Computed values

- CuFeSe$_{2}$ (copper iron selenide) (space group I$\bar{4}$2d): DFT-r2SCAN maximum altermagnetic spin splitting 0.18 eV, stabilization energy of the best altermagnetic state over the best non-altermagnetic state 58.6 meV per magnetic atom
- α-nickel(II) sulfide: DFT-r2SCAN maximum altermagnetic spin splitting 0.86 eV, average AM spin splitting 0.176 eV
- LiMnP (space group P4$_{2}$22): DFT-r2SCAN maximum altermagnetic spin splitting 0.29 eV, average AM spin splitting 0.051 eV, stabilization energy of the best altermagnetic state over the best non-altermagnetic state 34.8 meV per magnetic atom
- LiFeO$_{2}$ (lithium iron(III) oxide) (space group Pnnm): r2SCAN+U maximum altermagnetic spin splitting 0.62 eV, average AM spin splitting 0.135 eV, stabilization energy of the best altermagnetic state over the best non-altermagnetic state 88.6 meV per magnetic atom
- NaMnCl$_{3}$ (sodium manganese trichloride) (space group P6$_{3}$22): r2SCAN+U maximum altermagnetic spin splitting 0.23 eV, average AM spin splitting 0.033 eV, stabilization energy of the best altermagnetic state over the best non-altermagnetic state 9.7 meV per magnetic atom
- MgMnO$_{2}$ (space group C2/c): r2SCAN+U maximum altermagnetic spin splitting 0.20 eV, average AM spin splitting 0.049 eV, stabilization energy of the best altermagnetic state over the best non-altermagnetic state 0.0 meV per magnetic atom
- MnS (manganese sulfide) (space group P6$_{3}$/mmc): r2SCAN+rVV10 maximum altermagnetic spin splitting 0.87 eV, average AM spin splitting 0.211 eV, stabilization energy of the best altermagnetic state over the best non-altermagnetic state 63.4 meV per magnetic atom
- MnSeO3 (space group Pnma): r2SCAN+rVV10 maximum altermagnetic spin splitting 0.05 eV, average AM spin splitting 0.010 eV, stabilization energy of the best altermagnetic state over the best non-altermagnetic state 10.7 meV per magnetic atom
- α-silver(II) fluoride (space group Pbca): DFT-r2SCAN maximum altermagnetic spin splitting 0.16 eV, average AM spin splitting 0.030 eV, stabilization energy of the best altermagnetic state over the best non-altermagnetic state 1.6 meV per magnetic atom
- Cu$_{2}$O(SO$_{4}$) (copper oxysulfate) (space group Fddd): DFT-r2SCAN maximum altermagnetic spin splitting 0.38 eV, average AM spin splitting 0.059 eV, stabilization energy of the best altermagnetic state over the best non-altermagnetic state 6.8 meV per magnetic atom
- Co3InSe4 (space group C2): DFT-r2SCAN maximum altermagnetic spin splitting 0.18 eV, average AM spin splitting 0.030 eV, stabilization energy of the best altermagnetic state over the best non-altermagnetic state 0.0 meV per magnetic atom
- KTiO$_{2}$ (space group I$\bar{4}$2d): r2SCAN+U maximum altermagnetic spin splitting 0.00 eV, average AM spin splitting 0.001 eV, stabilization energy of the best altermagnetic state over the best non-altermagnetic state 6.6 meV per magnetic atom
- ZnFeOF$_{3}$ (space group Cc): r2SCAN+U maximum altermagnetic spin splitting 0.32 eV, average AM spin splitting 0.064 eV, stabilization energy of the best altermagnetic state over the best non-altermagnetic state 5.1 meV per magnetic atom
- ordered MnBr$_{1.5}$Cl$_{0.5}$ (space group P2$_{1}$): r2SCAN+U+rVV10 maximum altermagnetic spin splitting 0.26 eV, average AM spin splitting 0.055 eV, stabilization energy of the best altermagnetic state over the best non-altermagnetic state 7.7 meV per magnetic atom
- Be$_{2}$CoMnO$_{4}$ (space group Pc): r2SCAN+U maximum altermagnetic spin splitting 0.13 eV, average AM spin splitting 0.025 eV, stabilization energy of the best altermagnetic state over the best non-altermagnetic state 7.5 meV per magnetic atom
- BiFeO$_{4}$ (space group I4$_{1}$md): r2SCAN+U maximum altermagnetic spin splitting 0.49 eV, average AM spin splitting 0.090 eV, stabilization energy of the best altermagnetic state over the best non-altermagnetic state 38.9 meV per magnetic atom